formula & symmetry & experimental value & theory & result \\
\hline
BaGaSn intermetallic & P3m1 & - & DFT-r2SCAN & magnetic moment per atom 0.0 Bohr magnetons per atom \\
Tc2RuP4 & C2/m & - & DFT-r2SCAN & mean atomic volume 14 Å³ per atom \\
LaHSe & P-6m2 & - & DFT-r2SCAN & mean atomic volume 20 Å³ per atom \\
spinel CdRh₂O₄ & - & - & an optimally tuned hybrid with spin-orbit coupling & calculated bandgap 2.4 eV \\
CuSc(CN₂)₂ & R3̄m & - & r2SCAN, of the electrons alone & birefringence magnitude 0.719; RI 2.263 \\
tantalum oxide (Ta₂O₅) & Pmmn & Ta2O5 (phase not stated): band gap 3.9 eV & DFT-HSE06 & calculated bandgap 3.9 eV \\
calcium yttrium scandium silicide (CaY₃ScSi₃) & P3̄1m & - & DFT-r2SCAN & magnetic moment per atom 0.0 Bohr magnetons per atom \\
baddeleyite-type TiO₂ & - & TiO2 (rutile, P42/mnm): formation enthalpy -945 kJ/mol (298.15 K) & r2SCAN+rVV10 & ΔEf -3.4 eV atom⁻¹ \\
PbGe2Se3 & Ama2 & - & r2SCAN+rVV10 & magnetic moment per atom 0.0 Bohr magnetons per atom \\
Ca₂MgIn₃ intermetallic & P4/mmm & - & DFT-r2SCAN & D_calc 4.75 g/cm³; decomposition energy (negative if stable) 67 meV per atom; E_coh per atom 2.62 eV atom⁻¹; D(EF) 0.43 per eV per atom \\
LiBaBr3 & Ama2 & - & r2SCAN+rVV10 & D_calc 4.43 g/cm³; E_coh per atom 3.87 eV atom⁻¹ \\
BaFe4As12 & Im-3 & - & DFT-r2SCAN & mean atomic volume 17 Å³ per atom \\
scandium nickel palladium boride (Sc₂Ni₄Pd₂B) & P4/mmm & - & r2SCAN, from the optical spectrum & intraband plasma energy ħω_p 2.76 eV \\
Ba₂Bi₃ intermetallic & Immm & - & r2SCAN+rVV10 & D_calc 7.78 g/cm³; decomposition energy (negative if stable) -14 meV per atom; E_coh per atom 3.37 eV atom⁻¹; D(EF) 0.45 per eV per atom \\
OsIr₇Al₈ intermetallic & Pm3̄m & - & DFT-r2SCAN & magnetic moment per atom 0.0 Bohr magnetons per atom \\
BSeBr & Pnma & - & r2SCAN+rVV10 & D_calc 3.65 g/cm³; decomposition energy (negative if stable) 60 meV per atom; E_coh per atom 3.79 eV atom⁻¹ \\